Calculations on interstitial H near the interface of orthorhombic Hf0.5Zr0.5O2(100) on amorphous Al2O3 (0.9 Å into the orthorhombic Hf0.5Zr0.5O2 from interface 2, bonded to 1 O at charge +1, bonded to 1 Al + 1 Hf + 1 Zr at charge -1) with TASK (remark: one site in one model; the same calculation in HSE06 missed its lab check) yield a CTL (+1/-1) relative to the o-Hf0.5Zr0.5O2 VBM of 2.97 eV.